Simulation summary

* adsorbate-free Ru (0001) facet, surface Ru atom (bonded to H and 9 Ru; level with the adsorbate-free surface's top heavy atom; one of 4 alike) beside reacted SiH2Cl2 (split into Cl2Si (on Ru) and 2 × H (on Ru)), θ = 0.99 nm⁻²: PBEsol ΔSCF on r²SCAN+rVV10 geometries (remark: its lab check passed, but had no case like this; other products may be lower) binding energy of the Ru 3d5/2 photoemission line (zero at the Fermi level, calibrated using one measured line) 279.70 eV, Ru 3d5/2 binding energy shift relative to the substrate peak -0.29 eV